Calculated properties

Crystal	Symmetry	Method	Result
Rb7Fe2F11	I4/mmm, No. 139	r2SCAN+U	formation energy -2.84 eV per atom
Li2BeS2	P-4m2, No. 115	PBE	density 1.97 g/cm³; energy above competing phases 184 meV/atom; cohesive energy 3.67 eV/atom
EuSiF6	R-3m, No. 166	r2SCAN+rVV10	calculated least direct gap 2.20 eV
BaCa2P2	P-3m1, No. 164	r2SCAN	volume 30.9 Å³ per atom